DFT results

When antisite bismuth on the aluminum sublattice in rhombohedral BiAlO3 in R3c, No. 161 (optimal growth conditions for forming the defect) is calculated with r2SCAN with HSE06 band edges (remark: further charges may be stable), the defect formation energy of the +2 charge state for EF at the valence band edge is -1.48 eV and the defect formation energy of the +1 charge state for EF at the valence band edge is 1.07 eV.
When Ir2Pt in P-3m1 is calculated with r²SCAN, the electric field gradient Vzz at Ir is 2.18 ×10²¹ V/m², the quadrupole asymmetry parameter for iridium is 0.00, the magnitude of CQ(Ir) is 43.1 MHz, the highest Ir NQR frequency is 21.6 MHz, the electric field gradient Vzz at Pt is 2.98 ×10²¹ V/m² and the quadrupole asymmetry parameter for platinum is 0.00.
When the a-Ti₀.₉Sc₀.₁O₁.₉₅–single-layer WSe₂ interface is calculated with r2SCAN with hybrid band edges (remark: a learned potential made the glass; this method failed its lab check), the conduction-band offset ΔEc (Ti₀.₉Sc₀.₁O₁.₉₅ relative to WSe₂) is -0.172 eV.
When LaMn₂C₂ in Fddd is calculated with r2SCAN + SOC, the Mn orbital magnetic moment (spin quantization axis along b) is 0.005 Bohr magnetons and the local orbital moment on Mn for spin quantisation along the a axis is 0.000 Bohr magnetons.
When Ho on InAlAs2(001) is calculated with r2SCAN with HSE06 band edges (remark: this method failed a lab check: a barrier's change between two contacts on one III–V crystal; this method failed a lab check: a barrier's change between two nitrides or other such compounds on Si or Ge; 4f levels left out), the n-type barrier height is 0.28 eV and the p-type barrier height is 1.08 eV.
When iridium-193 Mössbauer spectra of Rh₆IrAl in P4/mmm is calculated with r²SCAN, the Ir Mössbauer ΔEQ is 0.02 mm/s, the electric field gradient Vzz at Ir is 0.11 ×10²¹ V/m² and the quadrupole asymmetry parameter for iridium is 0.00.
When Ba₂Pt₃AuGa₄ in P-4m2 is calculated with r²SCAN, the quadrupole asymmetry parameter for barium is 0.18, the electric field gradient Vzz at Au is 23.3 ×10²¹ V/m² and the quadrupole asymmetry parameter for gold is 0.00.
When Cr₃Fe in Cmmm is calculated with r2SCAN + SOC, the magnetocrystalline anisotropy energy per unit volume is 0.087 MJ/m³ and the magnetocrystalline energy is 0.0070 meV per magnetic atom.
We ran r2SCAN + SOC on Ba3Si4P6 in P21/m (remark: The undoped crystal's own electrons and holes change the coefficient by 10 μV/K or more up to 10¹⁹ per cm³ at 900 K, and the second set's often at heavier doping and lower temperature too. Those values hang on the gap, and on giving electrons and holes the same relaxation time. r2SCAN usually makes a gap too narrow. HSE06 gives these bands a gap of 1.08 eV) and found that its undoped Seebeck coefficient at 300 K in the density-of-states scattering model is 30 μV K⁻¹.
When CaLa2Pt in Cmcm is calculated with r²SCAN, the electric field gradient Vzz at Pt is 19.1 ×10²¹ V/m² and the quadrupole asymmetry parameter for platinum is 0.88.
When TiVSe4 in P2/m is calculated with r2SCAN + SOC, the orbital magnetic moment of titanium with spins along [−0.55 0 1] is -0.002 Bohr magnetons, the orbital magnetic moment of vanadium with spins along [−0.55 0 1] is -0.031 Bohr magnetons, the orbital magnetic moment of titanium with spins along [1 0 0.54] is 0.002 Bohr magnetons and the orbital magnetic moment of vanadium with spins along [1 0 0.54] is -0.021 Bohr magnetons.
When iridium-193 Mössbauer spectra of Mg₂IrAl₃ in P6₃/mmc is calculated with r²SCAN, the Ir Mössbauer ΔEQ is -2.96 mm/s, the electric field gradient Vzz at Ir is -19.2 ×10²¹ V/m² and the quadrupole asymmetry parameter for iridium is 0.00.
We ran r²SCAN on CaNi2Pt3 in P6/mmm (remark: The state that began with all its spins parallel has lost its moments, and lies 13 meV per spin above this order in r2SCAN, which is far less than parallel spins do in the model. So its spins don't follow the model, and none of these values can be relied on) and found that its mean-field critical temperature is 119 K, its TCW is -105 K and its speed of the fastest magnons is 63 km s⁻¹.
We ran r2SCAN + SOC on Co₂PdPt₉ in P4/mmm and found that its orbital contribution to the Co magnetic moment with spins oriented along the c axis is 0.054 Bohr magnetons, its orbital contribution to the Pd magnetic moment with spins oriented along the c axis is -0.008 Bohr magnetons, its local orbital moment on Co for spin quantisation along the a axis is 0.057 Bohr magnetons and its local orbital moment on Pd for spin quantisation along the a axis is -0.025 Bohr magnetons.
When ZrCoBN in P4/nmm is calculated with r²SCAN, the lowest bulk plasmon energy is 4.96 eV and the photon-energy span of the clear window above the plasmon is 0.00 eV.
When positive charge carriers (holes) in AgC₂N₃ in P3₁21 is calculated with r2SCAN + SOC, the Seebeck coefficient S at T = 300 K and doping concentration 1e+18 cm⁻³ is 727 μV K⁻¹, the Seebeck coefficient S at T = 300 K and doping concentration 1e+19 cm⁻³ is 529 μV K⁻¹, the Seebeck coefficient S at T = 300 K and doping concentration 1e+20 cm⁻³ is 332 μV K⁻¹ and the Seebeck coefficient S at T = 300 K and doping concentration 1e+21 cm⁻³ is 151 μV K⁻¹.
We ran r²SCAN on IrAuB in Fddd and found that its electric field gradient Vzz at Ir is 5.32 ×10²¹ V/m², its quadrupole asymmetry parameter for iridium is 0.33, its magnitude of CQ(Ir) is 105 MHz, its highest Ir NQR frequency is 53.4 MHz, its electric field gradient Vzz at Au is 20.2 ×10²¹ V/m² and its quadrupole asymmetry parameter for gold is 0.61.
When Ni2RuPt in P4/mmm is calculated with r²SCAN, the magnitude of CQ(Ru) is 5.51 MHz, the highest Ru NQR frequency is 1.65 MHz, the electric field gradient Vzz at Pt is 8.81 ×10²¹ V/m² and the quadrupole asymmetry parameter for platinum is 0.00.
We ran r2SCAN + SOC on LaCo2Zn in R3m and found that its magnetocrystalline anisotropy energy per unit volume is -0.37 MJ/m³ and its magnetocrystalline energy is -0.087 meV per magnetic atom.
When MgPtCuAu in Pmmm is calculated with r²SCAN, the electric field gradient Vzz at Pt is -11.9 ×10²¹ V/m² and the quadrupole asymmetry parameter for platinum is 0.74.
We ran r2SCAN+rVV10 on CuS(0001) [P6₃/mmc] on a NiSi(011) [Pnma] substrate and found that its interfacial work of separation is 1.62 J/m^2, its shortest interatomic distance across the interface is 2.20 Å and its contact potential difference (CPD) is 0.92 eV.
When gold-197 Mössbauer spectra of Mg₄Cu₃Au in P4/mmm is calculated with r²SCAN, the Au Mössbauer ΔEQ is 0.06 mm/s.
We ran r2SCAN+rVV10 shifted to the HSE06 gap on WSe₂ in P-6m2 and found that its α at 589 nm (direct transitions only) is 10 per μm.
We ran r²SCAN on the 193Ir Mössbauer spectrum of Mg5Rh4Ir in P4/mmm and found that its Ir Mössbauer ΔEQ is 0.12 mm/s, its electric field gradient Vzz at Ir is 0.76 ×10²¹ V/m² and its quadrupole asymmetry parameter for iridium is 0.00.
When BaNi₂ in P2₁/m is calculated with r2SCAN + SOC, the magnetocrystalline anisotropy energy per unit volume is 0.27 MJ/m³ and the magnetocrystalline energy is 0.069 meV per magnetic atom.
When Sc5Co4Ni in P4/mmm is calculated with r2SCAN + SOC, the magnetocrystalline anisotropy energy per unit volume is -0.042 MJ/m³ and the magnetocrystalline energy is -0.010 meV per magnetic atom.
When CoRh₂Al₄ in P4/mmm is calculated with r2SCAN + SOC, the magnetocrystalline anisotropy energy per unit volume is 0.028 MJ/m³ and the magnetocrystalline energy is 0.018 meV per magnetic atom.
We ran r²SCAN on a neutral strontium vacancy (V_Sr) in SrMgPd in Pnma (Sr-rich) (remark: ends as Mg on Sr's site beside a vacancy of Mg) and found that its ΔEf is 1.83 eV.
We ran r²SCAN on Ti₂CoNi in Amm2 and found that its TCW is 87 K.
We ran HSE on Tl₂PbNp₃O₁₂ in R-3m and found that its largest magnitude of the magnetisation integrated over one Np-centred atomic sphere is 0.94 Bohr magnetons.
We ran r²SCAN on Pd₉AuAl₂ in P4/mmm and found that its electric field gradient Vzz at Au is 3.61 ×10²¹ V/m², its quadrupole asymmetry parameter for gold is 0.00, its magnitude of CQ(Au) is 47.7 MHz and its highest Au NQR frequency is 23.9 MHz.
When N on O's site in rock-salt CaO in Fm-3m (in the growth that favours it most) is calculated with r2SCAN with HSE06 band edges, the defect formation energy of the +1 charge state for EF at the valence band edge is 0.18 eV.